Simulation summary

Sn3O4 (P21/c) | r²SCAN+rVV10 | electron effective mass parallel to the layers 0.46 mₑ | electron DOS mass m_de 1.0 mₑ | effective DOS N_c (T = 300 K) 2.7e+19 cm^-3 | ΔE to next CB 0.52 eV | m_h* 1.6 mₑ | effective mass of holes within the layers 1.5 mₑ
MnGe5Cl12 (C2/m, #12) | r²SCAN+U+rVV10 | electron effective mass parallel to the layers 0.40 mₑ | electron DOS mass m_de 1.1 mₑ | effective DOS N_c (T = 300 K) 3.1e+19 cm^-3 | ΔE to next CB (same spin) 0.33 eV | energy separation to the opposite-spin conduction band minimum 0.00 eV | m_h* 2.5 mₑ
CuInF6 (C2/m, #12) | r²SCAN+rVV10 | electron effective mass parallel to the layers 12 mₑ | electron DOS mass m_de 17 mₑ | effective DOS N_c (T = 300 K) 1.8e+21 cm^-3 | ΔE to next CB (same spin) 0.00 eV | m_h* 11 mₑ | effective mass of holes within the layers 38 mₑ
Pb2TcBr8 (C2/m, #12) | r²SCAN+rVV10 | electron effective mass parallel to the layers 11 mₑ | electron DOS mass m_de 7.3 mₑ | effective DOS N_c (T = 300 K) 4.9e+20 cm^-3 | ΔE to next CB (same spin) 0.00 eV | m_h* 2.4 mₑ | effective mass of holes within the layers 1.7 mₑ
CoSb2O3Br2 (P-1) | r²SCAN+U+rVV10 | electron effective mass parallel to the layers 0.96 mₑ | electron DOS mass m_de 2.2 mₑ | effective DOS N_c (T = 300 K) 8.1e+19 cm^-3 | ΔE to next CB (same spin) 0.02 eV | m_h* 1.6 mₑ | effective mass of holes within the layers 1.1 mₑ
LiTeO2Cl (P2_1/m, #11) | r²SCAN+rVV10 | electron effective mass parallel to the layers 0.75 mₑ | electron DOS mass m_de 2.9 mₑ | effective DOS N_c (T = 300 K) 1.2e+20 cm^-3 | ΔE to next CB 0.38 eV | m_h* 1.8 mₑ | effective mass of holes within the layers 1.9 mₑ
HfTiS4 (P2/m) | r²SCAN+rVV10 | electron effective mass parallel to the layers 0.59 mₑ | electron DOS mass m_de 1.5 mₑ | effective DOS N_c (T = 300 K) 4.7e+19 cm^-3 | ΔE to next CB 0.09 eV | m_h* 0.65 mₑ | effective mass of holes within the layers 2.0 mₑ
Si2As2O7 (P-1, #2) | r²SCAN+rVV10 | electron effective mass parallel to the layers 3.1 mₑ | electron DOS mass m_de 1.9 mₑ | effective DOS N_c (T = 300 K) 6.6e+19 cm^-3 | ΔE to next CB 0.13 eV | m_h* 7.4 mₑ | effective mass of holes within the layers 8.9 mₑ